Task: estimate the r²SCAN ΔSCF on r²SCAN+rVV10 geometries result for a C atom (in C4H9O; bonded to 3 H and C; one of 3 alike) of reacted tBuOH (split into C4H9O (on Si) and H (on Ge)) on Si0.5Ge0.5(100)-2×1 with 1 ML of H (one on every dimer atom) (coverage = 0.82/nm2) (remark: one random arrangement of the alloy; other products may be lower).
Answer: C 1s binding energy (referenced to the vacuum level of the adsorbate-free surface, calibrated to one measured line) 289.49 eV

Q: What does PBEsol on HSE06 geometries give for Pt on Ga's site in zinc-blende GaAs (F-43m) (charge -2, spin 1/2, about Cs symmetry, nucleus: As with 4 Ga at 2.45 to 2.47 Å, 6.1 Å from the atom with the most spin, mean of 2 alike)?
A: The quadrupole coupling constant e²qQ/h of ⁷⁵As is -12.3 MHz and the atomic spin population (Voronoi partitioning) is 0.025 electrons.

Task: estimate the PBE0-D3(BJ) on r²SCAN+rVV10 geometries result for the reaction Al-O + HF → Al-F + H-O of one molecule with one Al-O bond in MgAl2O4 in the amorphous state (one representative 1.73 Å bond forming angles of 118°, 127° and 130° at O, with 4 O ligands on the attacked Al and 2 Al and 2 Mg on the leaving O) (remark: a learned potential made the glass; the molecule falls apart with no barrier; the attacked bond doesn't fully break).
Answer: computed Γ–Γ gap of the periodic cell in the product configuration 6.03 eV

Task: estimate the LAK on r²SCAN geometries result for an O atom (bonded to 1 In and 2 Ga; 2.57 Å from the defect) at an O vacancy (charge +2; the missing O was bonded to 2 Ga and 1 Zn; nearest metals Zn at 2.1 Å, Ga at 2.3 Å, Ga at 2.9 Å, Ga at 3.0 Å and Zn at 3.7 Å) in amorphous 1:2:1 indium-gallium-zinc oxide (remark: such values missed their lab check; a learned potential made the glass).
Answer: C_Q(¹⁷O) 4.84 MHz

Q: What does HSE06 on r²SCAN+rVV10 geometries give for scandium-doped ZrO2 in the polar Pca2_1 phase, Sc on 12.5% of cation sites with compensating V_O on 3.12% of O sites (coherent with the (001) plane of the polar phase at +2% biaxial strain, in its own most stable orientation, one SQS supercell (Zr28Sc4O62)) (remark: not checked against measurements)?
A: The computed band gap E_g (counting any defect levels) is 5.15 eV.

Task: estimate the r²SCAN ΔSCF on r²SCAN+rVV10 geometries result for a surface Zn atom (bonded to 2 F and O, and to Cl of the adsorbate; 1.4 Å below the adsorbate-free surface's top heavy atom) beside intact adsorbed HfCl4 on fluorinated wurtzite ZnO(10-10) slab, 11.9 F per nm² (coverage = 0.75/nm2) (remark: its lab check passed, but had no case like this; the surface is metastable, as it has a lower form; at best metastable, as a reacted form is lower; a bond of the surface opens).
Answer: Zn 2p3/2 CLS relative to the substrate component 1.23 eV, initial-state term of ΔE_B(Zn 2p3/2) relative to the substrate line 0.65 eV and final-state component of the Zn 2p3/2 CLS (referenced to the substrate line) 0.58 eV

Q: What does HSE06 hybrid DFT give for a substitutional B atom in trigonal Te (remark: an unsure finite-size correction; spin-orbit coupling matters here, and is left out; a charge may not be stable; this method missed its lab check)?
A: The (3−/−) charge transition level below the CBM is 0.22 eV.

Q: What does TASK give for O-deficient site (V_O) with added H close to the a-ZrO2/a-Al2O3 interface (d_int = 5.2 Å (in a-Al2O3, from interface #1)) (remark: one site in one model; one charge is only metastable; includes a wider rearrangement of the stack; the same calculation in HSE06 missed its lab check)?
A: The thermodynamic charge-state transition energy (+1/0) measured from the valence band top of amorphous ZrO2 is 4.72 eV.

Task: estimate the HSE06 hybrid DFT result for Ir at the Zr position in monoclinic ZrO2 (P21/c, No. 14) (charge -2, spin 1/2, about C1 symmetry, nucleus: O with 1 Ir at 1.99 Å and 3 Zr at 2.12 to 2.28 Å, 1.99 Å from the atom with the most spin) (remark: this charge is never the stable one).
Answer: smallest-magnitude principal value of the ¹⁷O hyperfine tensor 4.14 MHz, intermediate-magnitude principal value of the ¹⁷O hyperfine tensor 6.62 MHz, ¹⁷O A-tensor eigenvalue of largest magnitude -23.6 MHz and core-polarization contribution to the ¹⁷O isotropic hyperfine coupling constant 6.27 MHz

Task: estimate the optB88-vdW//rev-vdW-DF2 result for the dissociation of adsorbed H2 into 2 H adatoms on Si-terminated tetragonal WSi2(112) at an initial H coverage of 9.6 nm⁻² (cell cross-section 1.24 nm^2) (remark: not checked against measurements; the layer rearranges into a higher form than its reference, and a lower one may exist).
Answer: ΔE_r (each adsorbed species calculated separately) 0.14 eV

Task: estimate the RPBE result for the Mo–vacancy pair moving on the Ag sublattice in cubic Ag (Fm-3m, No. 225) (path: the lowest for long-range travel) (remark: a rival form or path lies close; the same calculation in PBEsol missed its lab check).
Answer: lowest eigenvalue of the saddle-point elastic dipole tensor relative to the orientation-averaged ground state (positive for lattice expansion) -1.5 eV, intermediate principal value of the saddle-point elastic dipole tensor relative to the orientation-averaged ground state (positive = expansive) 0.9 eV and highest principal value of the activation elastic dipole tensor (saddle point minus orientation-averaged ground state, positive for expansion) 4.9 eV

Q: What does DFT (PBEsol) give for the band of the C-C stretch of CH3 bonded to C (mixed with the C-C stretch of CH2 bonded to C and Si; one mode per cell) at the reacting site after the step O-H* + Si(nPr)(OMe)3 → O-Si(nPr)(OMe)2* + MeOH on Q³ α-cristobalite SiO2(101) surface (4.9 SiOH nm⁻²) (supercell cross-section 1.6 nm²) (remark: not checked against measurements; the product may have lower forms)?
A: The IR band intensity per simulation cell (electric field along the surface normal) is 5.0 km/mol.